Within r2SCAN meta-GGA, Pb3GeSSe3 (Cm) (on the lattice of Pb3SnSSe3) is found to have a lowest optical phonon at the zone centre (negative if imaginary) of -54.33 cm⁻¹.

KRbNaBiF6 (F-43m) was studied in PBEsol+D3(BJ)-ATM, where its lowest optical phonon at the zone centre (negative if imaginary) equals -95.10 cm⁻¹, its mean electronic relative permittivity equals 2.318, its long-wavelength refractive index (mean over directions) equals 1.522 and its birefringence (extraordinary less ordinary index) equals 0.000.

Within DFT (PBEsol), CaIrRuGe2 (I-4m2) is found to have a lowest optical phonon at the zone centre (negative if imaginary) of 122.8 cm⁻¹.

Mn3ZnC (Pm-3m) (-1.2% (110) biaxial strain) was studied in DFT (PBEsol), where its lowest optical phonon at the zone centre (negative if imaginary) equals 173.5 cm⁻¹.

Hf2SnGeO8 (Cmmm) was studied in r2SCAN meta-GGA, where its lowest optical phonon at the zone centre (negative if imaginary) equals 83.47 cm⁻¹, its mean lattice thermal conductivity at 300 K equals 21.86 W/(m K) and its mean lattice thermal conductivity at 300 K with a single isotope of each element equals 22.15 W/(m K).

Within DFT (PBEsol), Ca3Pb6BiSb2 (C2/m) (lattice fixed to that of Ca3In6BiSb2) is found to have a lowest optical phonon at the zone centre (negative if imaginary) of 30.48 cm⁻¹.

Within DFT (PBEsol), PdPtAgGa (I4/mmm) (+2% biaxial strain parallel to (001), zero out-of-plane strain) is found to have a lowest optical phonon at the zone centre (negative if imaginary) of 74.77 cm⁻¹.

Within HSE06+D3, MgGeO3 (P21/m) is found to have a lowest optical phonon at the zone centre (negative if imaginary) of 88.99 cm⁻¹.

Within r2SCAN meta-GGA, B3PAsSb (P3m1) (under 8 GPa) is found to have a lowest optical phonon at the zone centre (negative if imaginary) of 106.9 cm⁻¹, a mean lattice thermal conductivity at 300 K of 252.3 W/(m K), a lattice thermal conductivity across the c axis at 300 K of 309.0 W/(m K), a lattice thermal conductivity along the c axis at 300 K of 138.9 W/(m K) and a mean lattice thermal conductivity at 300 K with a single isotope of each element of 299.3 W/(m K).

Cs2PbZn2Te4 (C2/m) was studied in DFT (PBEsol), where its lowest optical phonon at the zone centre (negative if imaginary) equals 36.27 cm⁻¹.

Within DFT (PBEsol), delafossite CuScO2 (R-3m) is found to have a lowest optical phonon at the zone centre (negative if imaginary) of -195.0 cm⁻¹.

Ga3AlBAs5 (Imm2) was studied in PET-MAD-S 1.6 (machine-learned potential), where its lowest optical phonon at the zone centre (negative if imaginary) equals 67.13 cm⁻¹, its mean lattice thermal conductivity at 300 K equals 25.36 W/(m K) and its mean lattice thermal conductivity at 300 K with a single isotope of each element equals 25.83 W/(m K).

LiTl2AlF6 (Fm-3m) was studied in DFT (PBEsol), where its lowest optical phonon at the zone centre (negative if imaginary) equals 61.89 cm⁻¹, its mean electronic relative permittivity equals 3.170, its long-wavelength refractive index (mean over directions) equals 1.780 and its birefringence (extraordinary less ordinary index) equals 0.000.

V5Pd (Cmmm) (at 1.5 GPa) was studied in DFT (PBEsol), where its lowest optical phonon at the zone centre (negative if imaginary) equals 142.7 cm⁻¹.

ThCr2Si2-type SrCo2Si2 (+0.5% (001) biaxial strain) was studied in MACE-MPA-0 (machine-learned potential), where its lowest optical phonon at the zone centre (negative if imaginary) equals 142.8 cm⁻¹.

AgSn (P21/m) was studied in DFT-LDA, where its lowest optical phonon at the zone centre (negative if imaginary) equals 50.31 cm⁻¹.